Calculated properties

| compound | symmetry | functional | volume [Å³/atom] |
|---|---|---|---|
| Y₆ZnGeN₈ | P4̄2m, tetragonal | vdW-DF2 | 17.7 |